Calculated properties

Formula & Symmetry & System & Theory & Remark & Result \\
\hline
V6RuCo & #200 & Ni replacing Co, 1 in every 4 substituted & HISS & - & density of states within about 0.4 eV of the Fermi energy 0.458 states/eV per atom \\
Ni8InAu3Zn4 & Immm & - & PET-OMat-S (machine-learned potential) & - & B_0 149 GPa \\
Sr2Ca2Mg & #139 & (1 1 0) surface plane, 11.7-Å-thick slab & DFT-HSE06 & - & calculated VBM–CBM gap 0.0 eV \\
orthorhombic lanthanum orthotantalate & - & - & vdW-DF2 & - & calculated maximum bandgap in the neighbourhood of the Fermi energy 3.592 eV; calculated gap between the highest occupied and lowest unoccupied levels 3.592 eV \\
RuCoGa2 & Fm-3m & (110) surface, 4.1 Å film & DFT (LDA) & - & magnetic moment per atom 0.3 Bohr magnetons per atom \\
Ti4Cu2Al3Pt & #38 & - & DFT-r2SCAN & doubtful: it includes the strain energy of another functional's geometry & formation enthalpy -0.5 eV/atom \\
Ti3Al & P63/mmc & Y substituting for Ti, 1 in 18 & DFT-PBEsol & - & calculated gap between the highest occupied and lowest unoccupied levels 0.000 eV \\
Ta2MoCrN4 & P-6m2 & (11-20) surface, 7.1 Å film & DFT-HSE06 & doubtful: it includes the strain energy of another functional's geometry & surface energy per unit area 2.4 J m-2 \\